Simulation summary

Calculations on Mg$_5$MnSb$_4$ in P3m1, No. 156 with r2SCAN + spin-orbit coupling yield a m$_L$(Mn) with spins along the a direction of 0.031 μB and a Mn orbital magnetic moment (spin quantization axis along [0.50 1 0.14]) of 0.026 μB. Calculations on MnFe$_2$AlC in C2/m, No. 12 with r2SCAN + spin-orbit coupling yield a Mn orbital magnetic moment (spin quantization axis along [1 0 −0.31]) of 0.018 μB, a Fe orbital magnetic moment (spin quantization axis along [1 0 −0.31]) of 0.051 μB, an Al orbital magnetic moment (spin quantization axis along [1 0 −0.31]) of -0.003 μB, an orbital moment μ$_L$ of Mn for b-axis magnetisation of 0.014 μB, an orbital moment μ$_L$ of Fe for b-axis magnetisation of 0.042 μB and an orbital moment μ$_L$ of Al for b-axis magnetisation of 0.001 μB. Calculations on CoPdPt2 in R-3m with r2SCAN + spin-orbit coupling yield a Pd orbital moment for magnetization along the c axis of 0.039 μB, a Pt orbital moment for magnetization along the c axis of 0.055 μB, a m$_L$(Co) with spins along the a direction of 0.042 μB, a m$_L$(Pd) with spins along the a direction of 0.011 μB and a m$_L$(Pt) with spins along the a direction of 0.087 μB. Calculations on Ni$_2$PtAl in P4/mmm, No. 123 with r2SCAN + spin-orbit coupling yield a Ni orbital moment for magnetization along the c axis of 0.025 μB, an Al orbital moment for magnetization along the c axis of -0.002 μB, a m$_L$(Ni) with spins along the a direction of 0.009 μB and a m$_L$(Al) with spins along the a direction of 0.002 μB. Calculations on NaBeVSe$_3$ in Cmcm, No. 63 with r2SCAN + spin-orbit coupling yield a m$_L$(V) with spins along the a direction of -0.033 μB and an orbital moment μ$_L$ of V for b-axis magnetisation of -0.020 μB. With r2SCAN + spin-orbit coupling, we obtain for Ti$_2$CrPt in P4/mmm, No. 123 a Ti orbital moment for magnetization along the c axis of 0.006 μB, a Cr orbital moment for magnetization along the c axis of 0.004 μB and a m$_L$(Cr) with spins along the a direction of 0.006 μB. With r2SCAN + spin-orbit coupling, we obtain for MgRu$_2$O$_6$ in P$\bar{3}$1m, No. 162 a Ru orbital moment for magnetization along the c axis of -0.014 μB and a μ$_{orb}$ of Ru (spins ∥ [1 $\bar{1}$ 0]) of -0.008 μB. Calculations on FeNi$_2$ in C2/m, No. 12 with r2SCAN + spin-orbit coupling yield a Fe orbital magnetic moment (spin quantization axis along [0.64 0 1]) of 0.053 μB and an orbital moment μ$_L$ of Fe for b-axis magnetisation of 0.055 μB.